Simulation summary

Calculations on the N–Ca complex (N(O)–Ca(Hf)) in monoclinic HfO2 [P2_1/c] (charge 0, spin 1/2, on the O site with 3 Hf at a mean 2.08 Å, about C1 symmetry, nucleus: N with 1 O at 1.37 Å, 2 Hf at 2.28 to 2.40 Å and 1 Ca at 2.43 Å, part of the defect and with the most spin) with HSE06 yield a ¹⁴N HFC principal value Aii (lowest in magnitude) of -7.67 MHz, an intermediate-magnitude principal value of the ¹⁴N hyperfine tensor of -11.0 MHz, a ¹⁴N hyperfine A-tensor eigenvalue with the largest absolute value of 101 MHz and a core contribution to A_iso(¹⁴N) of -36.8 MHz. With HSE06, we obtain for Ga on the P site (Ga(P)) in GaP (charge -1, spin 1/2, about Cs symmetry) a summed spin population Σρ(Ga) of 0.67 electrons and a summed spin population Σρ(P) of 0.33 electrons. Calculations on a bilayer of GaSe-type Ga2SSe (S-Ga-Ga-Se from the bottom) on H-MoTe2 midway between AbA BccB and AbA CaaC stacking (sites lettered from the bottom, anions in capitals, strained to a common lattice) with optB86b-vdW (remark: not checked against measurements; sensitive to the choice of valence shells) yield an energy relative to AbA BccB stacking of 22.08 meV per unit cell and an interlayer distance between facing atomic planes of 3.415 angstrom. With PBE0-D3(BJ)//ωB97X-D3(BJ), we obtain for the gas-phase reaction SiCl3I + HI → SiCl2I2 + HCl (remark: the same calculation in ωB97M-V missed its lab check on activation energies) a H(TS) − H(separated reactants) at 298 K on the singlet (S = 0) surface of 153.4 kJ mol⁻¹. Calculations on Si2H6* dissociation to 2 SiH3* on Mo(321) pre-covered with 5.4 Si atoms/nm² (1.11 nm² cell) with harmonic transition-state theory on r2SCAN+rVV10//rev-vdW-DF2 (remark: the same calculation in rev-vdW-DF2 missed its lab check on clean surfaces' barriers; an adsorbed state may be short-lived; the barrier may be far too high, as the top wasn't joined to the reactant; no saddle, as the path falls straight to the products; further bonds break past the saddle) yield a log10 of the reverse rate coefficient in s⁻¹ per surface site at 300 °C, for unit coverages of the reacting species of -4.3. Calculations on an ordered monolayer of the thiol C6HF5S (R-SH → RS* + ½ H2, R = pentafluorophenyl) on unmodified nickel (111) with BEEF-vdW on rev-vdW-DF2 geometries (remark: this kind of calculation missed its lab check; at one density or more, a lower structure may have been missed) yield a molecular areal density of lowest energy per molecule (candidates 2.75, 3.21 and 3.85) of 3.85 molecules/nm². With r2SCAN, we obtain for Pt at the Rh/α-Al2O3 coincidence phase boundary, (111) plane of Rh against the Al-terminated (0001) plane of α-Al2O3 (substituting on the most compressed Rh site, one solute atom per 0.75 nm², matched at 3:1 surface cells, rotated by 30°, Al2O3 strained by -2.2% and -2.2%) (remark: not checked against measurements; an idealized interface, with no sites tried inside the Al2O3; the cell's two interfaces act on each other across the thin layer; the host has moments that may be an artifact) an E_seg relative to a substitutional site in bulk Rh (negative if bound) of 0.02 eV. Calculations on the Si-Si bond-breaking attack of HF2⁻(aq) on the Si(OH)3-SiF3 cluster model of silicon (3 further explicit waters, etchant at 1 mol/L, associative path) with ωB97M-V/SMD//B3LYP-D4 (remark: this method missed its lab check) yield a ΔEel(separated reactants → reactant complex) of -62.8 kJ mol⁻¹, an electronic energy ΔE of the first TS (formation of the silicon-fluorine bond) with the isolated reactants as zero of -37.7 kJ mol⁻¹, an electronic energy of intermediate 1 (adduct) referenced to the infinitely separated reactants of -79.8 kJ mol⁻¹, an electronic energy of the second transition state (Si–Si bond breaking) with respect to the isolated reactants of -62.6 kJ mol⁻¹, an electronic energy of the bond-cleaved second intermediate (new substituent at the center) measured from the reactants at infinite separation of -91.9 kJ mol⁻¹ and an electronic energy of the third transition state relative to the separated reactants (Si-O forms and 2 H transfers) of -68.0 kJ/mol. With rev-vdW-DF2, we obtain for the saddle point for C migration into the Al/Ru-terminated (110) surface of RuAl (1.3 C atoms/nm², between its most stable site on the surface and that up to 2.15 Å deep) a lower of the two C vibrational frequencies perpendicular to the path (host atoms fixed) of 532 cm-1 and a vibrational wavenumber of C in the frozen host (upper of two modes normal to the path) of 759 cm-1. Calculations on a surface O atom (bonded to 2 Si, and to Zr of the adsorbate; 0.6 Å below the adsorbate-free surface's top heavy atom) beside intact adsorbed Zr(NEtMe)4 on dried non-crystalline SiO2 with strained, surface-exposed Si and free OH at an areal density of 1.4 nm⁻² (coverage 0.69 per nm²) with r2SCAN on r2SCAN+rVV10 geometries (remark: one small patch, and a learned potential made the glass; the surface is metastable, as it has a lower form; at best metastable, as a reacted form is lower) yield a ground-state QTAIM charge of O of -1.59 e and a QTAIM charge of O in the presence of the core hole, including the hole's charge of -0.94 e. Calculations on Ti on Al's site next to interstitial H in wurtzite AlN [P63mc] (net spin 1 μB at charge +1 and 0 μB at charge 0, in a metastable form at charge +1) with HSE06 (remark: one charge is never the lowest (negative U); such barriers missed their lab check, and real ones can be far lower) yield a classical barrier for electron capture at charge state +1 (configuration-coordinate diagram) of 1.72 eV, a non-radiative electron-capture barrier by Marcus theory, starting from charge state +1 of 2.36 eV, a classical hole capture barrier at charge 0 from the configuration coordinate diagram of 0.04 eV and a Marcus barrier for hole capture in charge state 0 of 0.01 eV. With RPBE, we obtain for a lone ruthenium atom on iridium (111) carrying 25% of a monolayer of carbon (remark: the same calculation in r2SCAN+rVV10 missed its lab check on metal adatoms; the added element's arrangement is assumed) an Eb of the adatom relative to the free atom (negative = bound) of -6.619 eV. Calculations on layered hexagonal AlN (layers constrained to be planar) co-doped with 8.33% Ti on the cation sublattice and 8.33% C on the anion sublattice (stress-free, one quasi-random Al44Ti4C4N44 cell) with r2SCAN+rVV10 (remark: not checked against measurements) yield a total energy relative to the wurtzite structure of 165.6 meV per formula unit. Calculations on a slab model of the orthorhombic Pca21 Hf0.5Zr0.5O2 (101) surface (free-standing, 8 cation layers) (polar axis c, Hf and Zr in alternate planes, with 1 HF taken up on each face per 37 Å² cell) with HSE06 on r2SCAN+rVV10 geometries (remark: not checked against measurements; it may have no barrier to the lower form; sensitive to the arrangement of H; only metastable) yield an E_vac(P+ face) − E_vac(P− face) of -2.38 eV. With DD-RSH-CAM, we obtain for Ru on Mg's site in MgZnSe2 [P-4m2] (an ordered alloy) a minimum Ru–Se interatomic distance in charge state +2 of 2.35 angstrom, an off-centre displacement of the Ru atom at charge +2 of 0.01 angstrom, a minimum Ru–Se interatomic distance in charge state +1 of 2.51 angstrom, an off-centre displacement of the Ru atom at charge +1 of 0.02 angstrom, a minimum Ru–Se interatomic distance in charge state 0 of 2.56 angstrom and an off-centre displacement of the Ru atom at charge 0 of 0.00 angstrom. With DLPNO-CCSD(T)/CBS//B3LYP-D4 plus ωB97M-V/SMD solvation, we obtain for Si–O bond cleavage in Si(OH)2F-OSiH3 (SiO2 cluster model) by two HF molecules in aqueous solution (3 further explicit waters, etchant at 1 mol/L, its parts already together, a second alternative to the lowest path found, associative path) (remark: this method missed its lab check) a Gibbs free energy of activation ΔG‡ at 25 °C for the greatest climb from the reactants or any previously reached minimum of 59.3 kJ mol⁻¹.